DFT results

PBEsol ΔSCF on r²SCAN+rVV10 geometries predicts that a C atom (bonded to 3 H and C; one of 3 alike) of intact adsorbed GaEt3 on amorphous HfO₂ surface at a coverage of 6.7 OH per nm² (0.84 nm⁻² coverage) (remark: its lab check passed, but had no case like this; one small patch, and a learned potential made the glass) has a C 1s core-level binding energy (CLBE, from the surface's pre-adsorption vacuum level, aligned to one measured peak) of 288.81 eV.
r²SCAN+rVV10//rev-vdW-DF2 predicts that the elementary step star-C4(ads) → CCC(ads) + C(ads) on Ru(0001) (star-C4: three bare carbon atoms around a fourth) (remark: not checked against measurements) has a reaction energy relative to isolated adsorbed species, without coadsorbate interactions of -0.83 eV.
rev-vdW-DF2 predicts that the reaction CoO(iPr-amd)* → Co(iPr-amd)* + O* on Co(0001) (iPr-amd: N,N'-diisopropylacetamidinate) (remark: this method puts whole depositions too far uphill) has a reaction energy relative to isolated adsorbed species, without coadsorbate interactions of 0.26 eV.
PBEsol on HSE06 geometries gives a substitutional tellurium dopant in diamond cubic Si (charge +1, spin 1/2, about Td symmetry, nucleus: Te with 4 Si at 2.64 to 2.65 Å, part of the defect, 2.64 Å from the atom with the most spin) (remark: probably depends on the cell's size; sensitive to the k-mesh; the isotropic part lacks core polarization; in a test radical the isotropic part was over 25% off the all-electron value) an isotropic ¹²⁵Te hyperfine coupling a of -2868 MHz and an axial ¹²⁵Te hyperfine coupling b (A∥ = a + 2b) of 0.00 MHz.